CoCu7 (010) surface in P2_1/m, no. 11, 6.2 Å film by HSEsol (remark: doubtful) -> work function 4.41 eV
MgIr2 in P63/mmc, (10-10) surface, 8.9 Å film by r²SCAN -> surface energy 1.95 J/m2
Ga2HgS2Se2 in P1, no. 1, V_S^{0} (site 2 of 2), 35-atom cell, from the pure elements by MACE-MPA-0 (machine-learned potential) -> formation energy 1.78 eV
Co2IrPt (11-20) surface in R-3m, no. 166, 4.0 Å film by HSE06 -> theoretical band gap 0.00 eV
CoGeV (010) surface in Pnma, no. 62, 3.6 Å film by HSE06 -> theoretical band gap 0.00 eV
cubic perovskite O3SiSr, In_Sr, 1 in 8 by r²SCAN -> theoretical widest gap near the Fermi level 2.250 eV, theoretical gap between filled and empty levels 0.616 eV
HfSeTa in P4/nmm, no. 129, Mo_Ta, 1 in 8 by optB88-vdW -> density of states within about 0.4 eV of the Fermi level 0.539 states/eV per atom
CuFeSb, thin film exposing the (11-20) face, about 8 Å thick, with Pd for the outermost Cu by r²SCAN -> net magnetic moment 0.99 μB/atom
Co2Ge (001) surface in P4/nmm, no. 129, 11.7 Å film by r²SCAN+rVV10 -> work function 4.60 eV
anti-CdI2-type OTi2 in P-3m1, no. 164, N_O, 5.56% N by r²SCAN -> density of states within about 0.4 eV of the Fermi level 0.362 states/eV per atom
AsCoHfZr, thin film exposing the (100) face, about 10 Å thick (on the ordered crystal's own axes), with Sb for the outermost As by HSEsol -> work function 4.21 eV
HfSbTe in C2/m, no. 12, V_Hf^{0}, 30-atom cell, from the pure elements by PBEsol -> formation energy 3.36 eV
GaLa2Rh (010) surface in P2_1/m, no. 11, 3.9 Å film by r²SCAN -> density of states within about 0.2 eV of the Fermi level 0.956 states/eV per atom
InScZn (10-10) surface in P-62m, no. 189, 13.1 Å film by r²SCAN -> density of states within about 0.2 eV of the Fermi level 0.635 states/eV per atom
C4CrMo4Ta in P2/m, no. 10 by r²SCAN -> density of states within about 0.4 eV of the Fermi level 0.556 states/eV per atom, spin polarisation near the Fermi level 11.89 %, shear modulus (Hill average) 74.45 GPa, Young's modulus (Hill average) 205.0 GPa, largest spin moment on one atom 2.133 μB, energy of mixing from TaMo2C2 and CrMo2C2 in the R-3m structure 15.89 meV/atom
ordered Ga0.25Al0.75As in R3m, no. 160, Sn_Al (site 4 of 6), 1 in 18 by r²SCAN+rVV10 -> substitution energy 2.12 eV
Ge2Hf2Ta (101) surface in P4/mbm, no. 127, 9.8 Å film by r²SCAN -> density of states within about 0.2 eV of the Fermi level 0.520 states/eV per atom
Al2BaSe4 in Cccm, no. 66 by TASK -> mean electron effective mass 0.59 m_e
Ba2Mg3In4Al in P-4m2, Cd substituting for In (site 3 of 3), 1 in 16 by r²SCAN -> lattice constant a 4.804 Å, lattice constant c 12.42 Å, mean distance from the doped site to its 5 nearest neighbours 2.876 Å, change in volume per atom -0.076 %
rhombohedral LaGaO3 in R-3c, Nd substituting for La, 25% Nd by mTASK -> net spin moment of the cell 3 μB, largest spin moment on one atom 2.837 μB
Sn2Ge6Se6TeS in Imm2 by r²SCAN -> hole mass (harmonic mean over directions) 0.259 m_e
KOTl (010) surface in C2/m, no. 12, 3.6 Å film by HSE06 -> theoretical band gap 2.50 eV
Ga4PdPt3Y2 in P-4m2, no. 115, V_Pt^{0} (4-fold site), 30-atom cell by vdW-DF2 -> density of states within about 0.4 eV of the Fermi level 0.574 states/eV per atom
AlMgSi3Sr in P3m1, no. 156 by PET-MAD-S 1.6 (machine-learned potential) -> formation energy -0.12 eV/atom